Simulation summary

the gas-phase dissociative electron attachment e⁻ + ZrF(NH2) → ZrF + NH2⁻ by ωB97M-V//ωB97X-D3(BJ) (remark: not checked against measurements; a ground state's spin is unsure) => thermochemical threshold at 0 K 3.52 eV
gas-phase dissociative electron attachment e⁻ + MoCl3(NEt2) → MoCl3 + NEt2⁻ by r²SCAN-D4//ωB97X-D3(BJ) (remark: not checked against measurements) => thermochemical threshold at 0 K 2.29 eV
the gas-phase dissociative ionization e⁻ + TiOF → TiO + F⁺ + 2 e⁻ by CCSD(T)//ωB97X-D3(BJ) (remark: not checked against measurements; some of this molecule's thresholds have a large triples correction) => thermochemical threshold at 0 K 23.23 eV
gas-phase dissociative electron attachment e⁻ + MgH(OiPr) → Mg(OiPr) + H⁻ by PBE0-D3(BJ)//ωB97X-D3(BJ) (remark: not checked against measurements) => thermochemical threshold at 0 K 2.18 eV